Computed values

Q: What does PBEsol (partly with r2SCAN force constants) + T-matrix and Boltzmann transport give for a nickel substitutional on carbon in 3C-SiC in F$\bar{4}$3m, No. 216 (q = +2, Ni relaxed into a vacancy–Ni_i-like complex, phonon–electron scattering omitted, n$_{def}$ = 1 × 10^20 cm^-3) (remark: the same calculation in r2SCAN missed its lab check on dopants that give free carriers; the defect's scattering is probably a little low; may not be converged in the phonon mesh; from a small supercell, whose images affect the defect strongly)?
A: The κ$_{lat}$ at 300 K with the defect modeled as a pure force-constant perturbation is 187 W/m·K.